Calculated properties

* gaseous AlH2(NH3), name: amminedihydridoaluminium: binary-encounter-Bethe (BEB) theory on G0W0 levels//ωB97X-D3(BJ) (remark: not checked against measurements) total electron-impact ionization cross section at 8 eV 0.472 Å², total electron-impact ionization cross section at 10 eV 1.08 Å², total electron-impact ionization cross section at 12 eV 1.91 Å², total electron-impact ionization cross section at 15 eV 3.24 Å², total electron-impact ionization cross section at 20 eV 5.00 Å², total electron-impact ionization cross section at 30 eV 7.09 Å²
* a C dangling bond (backed by three C, a C on a Si site of the top layer) with added SH near the interface of SiO2 on the polar faces of 4H-SiC (model 4), 1.1 Å into the 4H-SiC from interface 1, the Si face, (0001), of 4H-SiC against SiO2: DFT-r2SCAN (remark: one site in one model; shallow levels aren't counted; a lower structure may be missing; its depth differs with its charge) stable charge across the gap of 4H-SiC 0.00 e
* gaseous CdCl2, name: cadmium dichloride: binary-encounter-Bethe (BEB) theory on G0W0 levels//ωB97X-D3(BJ) (remark: not checked against measurements) total electron-impact ionization cross section at 12 eV 0.104 Å², total electron-impact ionization cross section at 15 eV 1.71 Å², total electron-impact ionization cross section at 20 eV 4.17 Å², total electron-impact ionization cross section at 30 eV 7.73 Å², total electron-impact ionization cross section at 50 eV 10.6 Å², total electron-impact ionization cross section at 70 eV 11.1 Å²
* bare Mo(110), band of the bend of CH bonded to two C and three Mo (mixed with the bend of CH bonded to two C and two Mo; bend of CH bonded to two C, Mo and Pt; the highest in wavenumber of 4 such; 4 modes per cell) at the reacting site after the step Pt(MeCp)Me3 → Pt(MeCp)Me2* + Me*, 1.1 nm² cell: r2SCAN+rVV10 (remark: other bonds also changed, which the equation doesn't show; the product may have lower forms) share of the named motion in the band 35 %
* tetragonal ZrO2 (P42/nmc), clamped to the polar phase's (011) plane at -1% biaxial strain, in its own lowest orientation: DFT-r2SCAN (remark: the same calculation in r2SCAN+rVV10 missed its lab check) energy relative to the polar Pca21 film 26.2 meV per formula unit
* bare Ta(110), C atom (bonded to 3 H and Si; one of 3 alike) of intact adsorbed SiMe3(NMe2), coverage 0.81 per nm²: r2SCAN ΔSCF on r2SCAN+rVV10 geometries (remark: its lab check passed, but had no case like this; the hole is probably overscreened in this small cell; a charge-transfer final state, so the main line may lie higher) core-level C 1s binding energy (from the Fermi level, calibrated to one measured line) 285.31 eV
* c-[C(CHCH)CCCHCH] adsorbed on NiAl(100) with Al termination: r2SCAN+rVV10//rev-vdW-DF2 (remark: the same calculation in rev-vdW-DF2 missed its lab check) formation energy (against CH4(g) and H2(g)) 7.78 eV
* orthorhombic antipolar Hf0.5Zr0.5O2 (space group No. 61, Pbca) containing lanthanum on 12.5% and tungsten on 6.25% of its cation sites, stress-free, one quasi-random Hf13Zr13La4W2O64 cell: HSE06 on r2SCAN+rVV10 geometries (remark: not checked against measurements) calculated band gap (counting any defect levels) 3.79 eV
* Ge(100)-(2×1), with one H on each dimer atom, etch step (*Ge)GeF3 → *GeF + GeF2(g) (GeF2 leaving; once the site has reacted with 2 HF), 1.28 nm² cell: r2SCAN+rVV10 Ge-F distance at the transition state (a bond that the reaction forms) 2.33 Å, Ge-F distance at the transition state (a bond that the reaction breaks) 1.90 Å, Ge-Ge distance at the transition state (a bond that the reaction breaks) 2.75 Å
* the reaction HCOOH* → CHOH* + O* on Ir(111) precovered with 1.9 (EtCp) per nm², 1.61 nm² cell: harmonic transition-state theory on r2SCAN+rVV10//rev-vdW-DF2 (remark: the same calculation in rev-vdW-DF2 missed its lab check on clean surfaces' barriers) log10 of the forward rate constant in s⁻¹ (200 °C) 3.7, log10 of the forward rate constant in s⁻¹ (300 °C) 4.8, log10 of the forward rate constant in s⁻¹ (400 °C) 5.6, log10 of the backward rate constant in s⁻¹ (300 °C, per site at unit coverages) 6.8
* Hf0.5Zr0.5O2:(Ba,Ta) in the polar Pca2₁ phase, on 3.12% and 6.25% of cation sites respectively, stress-free, one quasi-random Zr15Hf14Ta2BaO64 cell: r2SCAN+rVV10 mean Born effective charge of Ta 6.25 e, mean Born effective charge of Hf 5.27 e, mean Born effective charge of Zr 5.33 e, mean Born effective charge of Ba 2.92 e, mean Born effective charge of O -2.64 e
* CSi (P63mc), Si-site Fe impurity at the basal 90° Shockley partial dislocation with C core, 4H polytype, Burgers vector 1/3⟨1-100⟩, line along ⟨11-20⟩, glide plane (0001), core structure: glide set, with the double-period reconstruction, one defect per 12.3 Å of line: DFT-r2SCAN (remark: not checked against measurements) transition level above the bulk valence band (0/-1, at the core) 1.38 eV, transition level above the bulk valence band (+1/0, in the bulk) 0.52 eV, transition level above the bulk valence band (0/-1, in the bulk) 0.84 eV